TaWSe4, neutral selenium vacancy (VSe) (next to 1 Ta and 2 W) in a sheet, 36-atom cell | GGA-PBE | work function 5.3 eV
In2AlSb3(11-20) surface (space group P3m1), 6.8 Å film | GGA-PBEsol | surface energy 0.5 J/m²
Zn5SeTe4(100) surface (space group I-4), 14.2 Å film | HSE06@PBE | calculated smallest direct gap 2.055 eV
anatase TiO2 (space group I41/amd), (110) surface, 6.7 Å film | GGA-PBEsol | ionization potential 6.5 eV [experiment: TiO2 (anatase, I41/amd): ionisation energy = 7.3 eV (valence band maximum relative to vacuum)]
ZrNbCN (space group P4/mmm), P substituting for C, under +3.6% of biaxial strain in the (001) plane (on the ordered crystal's own axes), 1 in 8 | GGA-PBE | density of states within about 0.4 eV of the Fermi level 0.374 states/eV per atom
HfTaS2Te2 (space group P2/m), sheet, 2 layers | rev-vdW-DF2 | density of states within about 0.2 eV of the Fermi level 0.521 states/eV per atom
MgCdZnO3 (space group C2/m) | MACE-MPA-0 (machine-learned potential) | transverse speed of sound in a polycrystal 2.918 km/s | elastic Debye temperature 435.4 K
Sb4S3Se3 (space group Pmc21), arsenic-for-selenium substitution (AsSe) (5-fold site), 1 in 12 | PBE+D3(BJ) | lattice constant a 3.913 Å | lattice constant b 11.05 Å | lattice constant c 11.33 Å | mean distance from the doped site to its 5 nearest neighbours 2.930 Å | change in volume per atom -0.614 %